| Compound | Symmetry | Theory | Result |
|---|---|---|---|
| Pb(PF6)F | P-1 | r2SCAN+rVV10 | electron mass (at 15° from b) 0.70 m_e; electron mass (at 4° from a) 2.0 m_e; electron mass (at 15° from the normal to the ab plane) 2.7 m_e |
| Ni4RhPt | P4/mmm | r²SCAN | mean Bader charge (Ni) 0.15 e; mean Bader charge (Rh) -0.19 e; mean Bader charge (Pt) -0.40 e |